crystal & system & functional & remark & per-cell infrared absorption intensity summed over x and y in the surface plane [km/mol] \\
\hline
(101) surface of α-cristobalite SiO$_{2}$ with 4.9 Q³ silanols/nm² & band of the antisymmetric deformation of CH3 bonded to O (6 modes per cell) at the reacting site before the step O-Hf(OMe)3* + H2O → O-Hf(OH)(OMe)2* + MeOH (earlier: Hf(OMe)4 monomer binds at O-H and loses OMe as MeOH), 1.6 nm² surface cell & PBEsol & not checked against measurements; rough, from few k-points & 20 \\